Simulation summary

r2SCAN+rVV10 run on TaTe2 [R-3m] finished: real relative permittivity (n² − k²) at 633 nm = 2.4, ε″(633 nm) = 6.1
r2SCAN+rVV10 run on triclinic C18H18CoN4O6 [P-1] finished: on-site magnetic moment m_Co = 2.59 μB